DFT results

an O vacancy with added H near the interface of amorphous HfO2 on amorphous InGa3Zn2O8, 1.0 Å into the amorphous HfO2 from interface 1 by TASK (remark: one site in one model; shallow levels aren't counted; the passivant doesn't stay bonded at the defect; includes a wider rearrangement of the stack) => stable charge state at the a-InGa₃Zn₂O₈ VBM 3 e, most stable charge state when E_F lies at the CBM of a-InGa₃Zn₂O₈ 1 e